Formula  Symmetry  System  Theory  Cell volume per atom [Å³ per atom]
tetragonal LuMnNiGe₂  #119  -  SevenNet-0 (machine-learned potential)  16
rhombohedral SrRh₂Zn  #166  -  r2SCAN+D3(BJ)-ATM  22
rhombohedral Ni₃C  -  (101̄0) plane strained biaxially by +2%  PET-OMAD-S (machine-learned potential)  10
monoclinic SrZnP  #12  -  r2SCAN0  24
trigonal HfMo₃S₆Te₂  #156  -  r2SCAN+D3(BJ)  21
CaRuN  P42/mmc  -  HISS  15
SrLaGa4  I-4m2  -  PBEsol  24
cubic NbRuCuAl  #216  -  r²SCAN  14
rhombohedral MgCdZnS₃  #160  -  PET-OMAD-S (machine-learned potential)  22
CsMg4PAs2  P4/mmm  +1% biaxial strain in the (100) plane  PBEsol  26
Cd5ZnSeS3Te2  Cm  -  HISS+SOC  28
orthorhombic BaTi₂N₃  #71  -  HSE03  13